Calculations on a magnesium–boron defect pair (Mg<sub>Si</sub>–B<sub>Si</sub>) in 4H-carborundum (space group P6<sub>3</sub>mc, No. 186) (Si(k) and Si(k) sites, total magnetization 3 μ_B (q = 0) and 2 μ_B (q = -1), metastable structure at q = -1) with HSE06 + one-dimensional multiphonon theory (remark: the spin is unsure; the carrier changes its orbital on the way; near or past the s-wave limit, so it only shows fast capture; such values missed their lab check badly, and real capture can be far faster) yield a direct NMP hole capture cross section, 300 K, charge state -1 of 1.6e-14 cm², a direct NMP hole capture cross section, 150 K, charge state -1 of 2.5e-14 cm², a direct NMP hole capture cross section, 450 K, charge state -1 of 1.4e-14 cm², a C<sub>p</sub> (300 K, direct multiphonon capture, defect charge q = -1 before capture) of 1.4e-07 cm³/s and a local Arrhenius activation energy of the cross-section for capturing a hole at charge -1, near 300 K of -0.01 eV.

With DD-r2SCAN + one-dimensional multiphonon theory with HSE06 coupling, we obtain for a selenium–bismuth defect pair (Se<sub>Si</sub>–Bi<sub>Si</sub>) in diamond cubic elemental silicon (total magnetic moment 0 μB for q = +1 and 1 μB for q = 0) (remark: it has rearranged away from the named sites; from an extrapolated curve; other routes probably dominate; such values missed their lab check badly, and real capture can be far faster) a direct multiphonon electron capture cross-section at 300 K, charge state +1 of 3.5e-15 cm².

Calculations on vanadium (V, which isn't a vacancy) on Ti's site in rutile TiO2 (space group P42/mnm) (net spin 1 μB at charge 0 and 2 μB at charge -1) with DD-r2SCAN + one-dimensional multiphonon theory with HSE06 coupling (remark: depends on the cell's size; from an extrapolated curve; such values missed their lab check badly, and real capture can be far faster) yield a direct multiphonon electron capture cross-section at 300 K, charge state 0 of 6.8e-16 cm².

With HISS + one-dimensional multiphonon theory with HSE06 coupling, we obtain for tungsten on a lattice site in diamond-cubic germanium (space group Fd-3m, No. 227) (total magnetic moment 2 μB for q = 0 and 1 μB for q = -1) (remark: the spin is unsure; other routes probably dominate; such values missed their lab check badly, and real capture can be far faster) a direct multiphonon electron capture cross-section at 300 K, charge state 0 of 1.6e-19 cm².